crystal & symmetry & case & method & remark & net spin moment [Bohr magnetons per atom] & measured \\
\hline
hexagonal CuGdSi & P6$_{3}$/mmc & - & LDA+U+SOC & - & 2.4 & CuGdSi (AlB2 type, P6/mmm): saturation moment per atom = 2.3 μB \\
rhombohedral Co$_{3}$MnHf$_{2}$ & R$\bar{3}$m & -1.5% biaxial strain in the (0001) plane & LDA & - & 0.3 & - \\
tetragonal Cd$_{2}$Pd$_{5}$Ni & I4/mmm & - & MVS & - & 0.2 & - \\
orthorhombic Pd$_{3}$Fe$_{2}$ & Cmcm & spins up-down-up-down & LDA & - & 0.0 & - \\
orthorhombic GaZnPdIr$_{2}$FeTi$_{2}$ & I2$_{1}$2$_{1}$2$_{1}$ & -1.2% uniaxial strain along [100] & r²SCAN & - & 0.1 & - \\
tetragonal NiCa$_{2}$N$_{2}$ & I4/mmm & +1.2% shear strain between [001] and [110] & mBEEF & - & 0.0 & - \\
rhombohedral TlTmTe$_{2}$ & R$\bar{3}$m & - & HSE & not the ground state & 0.5 & - \\
orthorhombic Al$_{6}$Co$_{5}$Pt & Cmmm & - & SOGGA & - & 0.1 & - \\
monoclinic ordered Hf$_{0.5}$Zr$_{0.5}$VSeTe$_{3}$ & Pm & - & HSE & - & 0.3 & - \\
ZnMn2CrO6 & R3 & -0.75% biaxial strain in the (0001) plane & GGA-PBEsol & - & 0.4 & - \\
monoclinic Al$_{8}$PtCuGd$_{2}$Ge$_{4}$ & C2/m & - & r²SCAN & - & 0.9 & - \\
trigonal Fe$_{3}$Pd$_{2}$Co$_{3}$ & P3m1 & - & SCAN+rVV10 & - & 1.8 & - \\